{"compound": "ZnPb2MgTe4", "space_group": "R3m", "method": "TASK", "direction-averaged hole mass m_h (harmonic mean) [m_0]": 0.667}
{"compound": "Sr4PbS5", "space_group": "I4/mmm", "method": "SOGGA11", "direction-averaged hole mass m_h (harmonic mean) [m_0]": 0.256}
{"compound": "aluminum niobate", "space_group": "I-4m2", "method": "LAK", "remark": "doubtful", "direction-averaged hole mass m_h (harmonic mean) [m_0]": 3.610}
{"compound": "SrRbSbCl6", "space_group": "P312", "method": "DFT-PBEsol", "remark": "doubtful", "direction-averaged hole mass m_h (harmonic mean) [m_0]": 4.286}
{"compound": "Ba5Sb2P2", "space_group": "Cc", "method": "DFT-r2SCAN", "direction-averaged hole mass m_h (harmonic mean) [m_0]": 0.680, "highest Gamma-point phonon wavenumber of the calculated cell [cm⁻¹]": 268.2, "alloy formation enthalpy from the Cmce parent compounds Ba5P4 and Ba5Sb4 [meV/atom]": 31.84}
{"compound": "lithium gallium telluride", "space_group": "P-4m2", "method": "rSCAN", "remark": "doubtful", "direction-averaged hole mass m_h (harmonic mean) [m_0]": 0.374}
{"compound": "Zn5MgSe4Te2", "space_group": "P31m", "method": "AM05", "direction-averaged hole mass m_h (harmonic mean) [m_0]": 0.299}
{"compound": "Au2Rb3Cs3Br4", "space_group": "C2/m", "method": "DFT-PBEsol", "remark": "doubtful", "direction-averaged hole mass m_h (harmonic mean) [m_0]": 1.571}
{"compound": "cubic rubidium hexabromotellurate", "method": "DFT-PBEsol", "direction-averaged hole mass m_h (harmonic mean) [m_0]": 1.435}
{"compound": "KFr2IBr2", "space_group": "C2/m", "method": "DFT-r2SCAN", "remark": "doubtful", "direction-averaged hole mass m_h (harmonic mean) [m_0]": 2.078}
{"compound": "CaRbCsBr4", "space_group": "I4mm", "method": "HLE17", "direction-averaged hole mass m_h (harmonic mean) [m_0]": 3.228}
{"compound": "AuCu5As2", "space_group": "I4/mmm", "method": "DFT-PBEsol", "direction-averaged hole mass m_h (harmonic mean) [m_0]": 0.543, "highest Gamma-point phonon wavenumber of the calculated cell [cm⁻¹]": 344.1}
{"compound": "AlCaAsO", "space_group": "P63mc", "method": "r2SCAN+D3(BJ)-ATM", "direction-averaged hole mass m_h (harmonic mean) [m_0]": 0.350}
{"compound": "Ag2CaSrCl6", "space_group": "R3", "method": "DFT-PBEsol", "remark": "doubtful", "direction-averaged hole mass m_h (harmonic mean) [m_0]": 1.325}
{"compound": "Sc4GaN5", "space_group": "I4/m", "method": "DFT-PBEsol", "direction-averaged hole mass m_h (harmonic mean) [m_0]": 0.390}
{"compound": "Ag4Sn2S2TeSe3", "space_group": "P1", "method": "DFT-r2SCAN", "remark": "doubtful: the gap is so narrow that the bands may be inverted", "direction-averaged hole mass m_h (harmonic mean) [m_0]": 1.098}
{"compound": "In3TlH4O4", "space_group": "P1", "method": "r2SCAN+D3(BJ)", "direction-averaged hole mass m_h (harmonic mean) [m_0]": 3.104}
{"compound": "CaS2", "space_group": "I4/mcm", "method": "DFT (LDA)", "direction-averaged hole mass m_h (harmonic mean) [m_0]": 0.409, "arithmetic mean of the Voigt and Reuss shear moduli [GPa]": 43.50, "isotropic Young's modulus in the Voigt–Reuss–Hill (VRH) scheme [GPa]": 107.7, "stiffness matrix element C11 [GPa]": 118.6, "stiffness matrix element C12 [GPa]": 74.11}
{"compound": "AlInSe3", "space_group": "C2/m", "method": "rVV10", "direction-averaged hole mass m_h (harmonic mean) [m_0]": 0.920}
{"compound": "MgSiO3", "space_group": "Ibam", "method": "optB86b-vdW+U", "direction-averaged hole mass m_h (harmonic mean) [m_0]": 2.131}
{"compound": "AuNa3O", "space_group": "Pm-3m", "method": "WC", "direction-averaged hole mass m_h (harmonic mean) [m_0]": 0.583, "arithmetic mean of the Voigt and Reuss shear moduli [GPa]": 26.47, "isotropic Young's modulus in the Voigt–Reuss–Hill (VRH) scheme [GPa]": 65.90, "stiffness matrix element C11 [GPa]": 84.05, "stiffness matrix element C12 [GPa]": 22.60}
{"compound": "Pb2CdSTe2", "space_group": "P-3m1", "method": "SCAN", "direction-averaged hole mass m_h (harmonic mean) [m_0]": 0.655}
{"compound": "CdTiTeO6", "space_group": "P312", "method": "DFT-PBEsol", "remark": "doubtful", "direction-averaged hole mass m_h (harmonic mean) [m_0]": 1.947}
{"compound": "InBr2I", "space_group": "C2/m", "method": "DFT-r2SCAN", "remark": "doubtful", "direction-averaged hole mass m_h (harmonic mean) [m_0]": 0.679}
{"compound": "Na2SiS3", "space_group": "Cmc21", "method": "DFT-PBEsol", "direction-averaged hole mass m_h (harmonic mean) [m_0]": 1.244, "arithmetic mean of the Voigt and Reuss shear moduli [GPa]": 11.61, "isotropic Young's modulus in the Voigt–Reuss–Hill (VRH) scheme [GPa]": 30.88, "ν (Hill average)": 0.330, "polycrystalline longitudinal sound velocity [km s⁻¹]": 4.794}
{"compound": "AlGa2In3As6", "space_group": "Pmm2", "method": "r2SCAN+D3(BJ)-ATM", "direction-averaged hole mass m_h (harmonic mean) [m_0]": 0.119}
{"compound": "Ba4Tl3InBi3As", "space_group": "Cm", "method": "DFT-PBEsol", "direction-averaged hole mass m_h (harmonic mean) [m_0]": 0.477, "arithmetic mean of the Voigt and Reuss shear moduli [GPa]": 15.65, "isotropic Young's modulus in the Voigt–Reuss–Hill (VRH) scheme [GPa]": 40.09, "highest Gamma-point phonon wavenumber of the calculated cell [cm⁻¹]": 132.5, "alloy formation enthalpy from the Cm parent compounds Ba4Tl3InAs4 and Ba4Tl3InBi4 [meV/atom]": 8.997, "ν (Hill average)": 0.281}
{"compound": "Sc2O2Se", "space_group": "P-3m1", "method": "DFT-PBEsol", "direction-averaged hole mass m_h (harmonic mean) [m_0]": 0.452, "arithmetic mean of the Voigt and Reuss shear moduli [GPa]": 74.99, "isotropic Young's modulus in the Voigt–Reuss–Hill (VRH) scheme [GPa]": 190.3, "stiffness matrix element C11 [GPa]": 224.5, "stiffness matrix element C12 [GPa]": 95.88}
{"compound": "GaNaPH", "space_group": "P3m1", "method": "DFT-PBEsol", "remark": "doubtful", "direction-averaged hole mass m_h (harmonic mean) [m_0]": 0.264}
{"compound": "Ga4BP5", "space_group": "I-4m2", "method": "AM05", "direction-averaged hole mass m_h (harmonic mean) [m_0]": 0.231}
{"compound": "Ag2CdZrTe4", "space_group": "I-42m", "method": "TM", "direction-averaged hole mass m_h (harmonic mean) [m_0]": 0.829}
{"compound": "CuLi2As", "space_group": "F-43m", "method": "r2SCAN+D4", "direction-averaged hole mass m_h (harmonic mean) [m_0]": 0.185}